Computed values

ωB97M(2) with measured sublimation enthalpies and rev-vdW-DF2's formation energy of the solid predicts that the reaction 5/2 [AlCl3]2(g) + TiF4(g) + 13/2 H2(g) → Al3Ti(s) + 2 AlClF2(g) + 13 HCl(g) (remark: the same calculation in ωB97M-V missed its lab check) has a ΔH_298K for the reaction of 15.19 eV.

r2SCAN-D4/SMD//B3LYP-D4 with no outer waters predicts that the aqueous conversion of [Ni(OH)(H2O)5]⁺ (octahedral, triplet) to [Ni(OH)(H2O)4]⁺ (square pyramidal, triplet) (water in the balanced reaction taken as liquid) (remark: not checked against measurements) has a ΔG°(25 °C) of 23.5 kJ/mol.

HISS predicts that substitutional N on an O site with added F near the amorphous Al2O3/amorphous InGaZnO4 interface (z = 2.5 Å into amorphous InGaZnO4, with z = 0 at interface 1) (remark: one site in one model; a metastable level in HSE06; includes a wider rearrangement of the stack; an unsure charge correction; the same calculation in HSE06 missed its lab check) has a trap energy ET − EV for the 0/-1 transition, with respect to the a-InGaZnO4 valence band of 2.19 eV and a trap energy ET − EV for the -1/-2 transition, with respect to the a-InGaZnO4 valence band of 2.09 eV.

r2SCAN gives an O atom (bonded to 2 In, 1 Ga and 1 Zn at 1.88 to 2.26 Å) in a-InGaZnO4 (cooling rate 3 K/ps) (defect-free, melt-quenched sample 7) (remark: such values missed their lab check; a learned potential made the glass) a ¹⁷O quadrupole coupling C_Q (eQV_zz/h) of -2.41 MHz and a quadrupole asymmetry parameter η of 0.24.

HSE06 at r2SCAN's lattice predicts that the C-C pair (C_Si–C_Si) in α-quartz SiO2 [P3221] (q = +1, point group C1) has a length of the shortest C–O bond at the defect center of 1.198 Å and an average distance to 3 neighbouring O atoms from the defect C whose closest O is further away of 1.273 Å.

RPBE gives a gallium dangling bond back-bonded to three nitrogen atoms near the interface of SiO2 on polar GaN faces (0.7 Å into the GaN from interface 1, the Ga face, (0001), of GaN against SiO2, total charge 0, reaction: Ga-H + H2O → Ga-OH + H2) (remark: one path at one site in one model; an end point may not be fully relaxed; the path dips below its end; not checked against measurements) an E_final − [E(isolated neutral passivated site) + E(H2O, gas)] of 1.15 eV.

transition-state theory on r2SCAN+rVV10 gives the reaction Hf(NEtMe)4 → C12H31HfN4* + H* (by C-H scission; Hf(NEtMe)4 = tetrakis(ethylmethylamido)hafnium) at a full inhibitor layer of (dimethylamino)trimethylsilane (bound by SiMe3(NMe2) → SiC5H14N* + ½ H2; 2.0 per nm²), less one molecule per cell, on bare W(110) (1.48 nm² cell, gas at 10 Pa) (remark: not checked against measurements; with estimated vibrations) an Arrhenius activation energy of the reaction from the adsorbed state at 250 °C of 0.43 eV, a log10 of the forward prefactor in s⁻¹ at 250 °C, with the adsorbed state as the initial state of 13.1, a log10 of the forward rate constant from the adsorbed state (s⁻¹) at 250 °C of 8.9, a log kb (base 10, backward reaction, s⁻¹) at 250 °C of -3.4 and a log10 of the reaction probability at 250 °C of 0.0.

r2SCAN ΔSCF predicts that an O atom (of a hydroxyl; neighbours Zn at 2.12 Å (which has 4 O), In at 2.22 Å (6 O), In at 2.38 Å (4 O); H at 0.975 Å; 0.98 Å from the defect) at interstitial H (charge -1; as a hydroxyl; nearest metals Zn at 2.7 Å, Ga at 2.7 Å, Zn at 2.7 Å, In at 2.8 Å and In at 3.0 Å) in non-crystalline In–Ga–Zn oxide with [In]:[Ga]:[Zn] = 4:2:3 (remark: a learned potential made the glass; metals trap two of the electrons, and in HSE06 such forms are almost never as stable as charge +1; includes a lasting rearrangement of the glass; without the cell's charged background, about 0.2 eV higher per unit of positive charge) has a XPS chemical shift ΔEb of the O 1s level relative to its mean in the defect-free film of 0.76 eV.

transition-state theory on rev-vdW-DF2//r2SCAN+rVV10 predicts that methoxo(methyl)bis(methylcyclopentadienyl)hafnium adsorbed on a full inhibitor layer of (dimethylamino)trimethylsilane (bound by SiMe3(NMe2) + H* → SiC3H9* + C2H7N; 2.5 per nm²), less one molecule per cell, on amorphous HfO2 film surface with an areal OH density of 6.7/nm² (1.19 nm² supercell) (remark: not checked against measurements; one patch of a glass that a learned potential made; with estimated vibrations) has an Arrhenius activation energy for molecular desorption (250 °C) of 0.84 eV, a log10 of the molecular desorption rate constant in s⁻¹ at 150 °C of 8.7, a log10 of the molecular desorption rate constant in s⁻¹ at 250 °C of 10.7 and a log10 of the molecular desorption rate constant in s⁻¹ at 350 °C of 11.9.

r2SCAN+rVV10 predicts that H2 adsorbed on H-terminated Si(111), with one H on each top Si atom (molecular adsorbate, areal density 0.87 nm⁻²) has a Q_Bader(adsorbate), net of 0.00 e and an adsorption-induced change in vacuum level, ΔE_vac of -0.01 eV.

r2SCAN predicts that the N-vacancy pair (N_C–v_C) in 4H-SiC (4H polytype, charge state 0, point group Cs) has an interatomic distance d_N–Si from the defect N, averaged over 3 adjacent Si atoms of 1.802 Å and a total magnetic moment (spin contribution) of 1 μ_B.

rev-vdW-DF2//r2SCAN+rVV10 predicts that the reaction [C2H5S]* + Ru(tmm)(CO)3 → [C2H5S]Ru(tmm)(CO)2* + CO (Ru(tmm)(CO)3 = tricarbonyl(trimethylenemethane)ruthenium) at a full inhibitor layer of ethanethiol (bound by EtSH → C2H5S* + ½ H2; 5.0 per nm²) on clean TiN(100) (1.78 nm² supercell) (remark: not checked against measurements; other bonds change too) has an adsorbed-product state energy with respect to the isolated reactants of 1.24 eV and a reaction energy between isolated reactants and isolated products of 1.03 eV.